formula & symmetry & method & result \\
\hline
cubic ordered Sc$_{0.75}$Al$_{0.25}$N & Pm$\bar{3}$m, No. 221 & HSE06 hybrid DFT & volume 11 Å³ per atom \\
rhombohedral Ba$_{2}$AuO$_{2}$F & R$\bar{3}$m, No. 166 & GGA-PBEsol & bulk modulus 48 GPa \\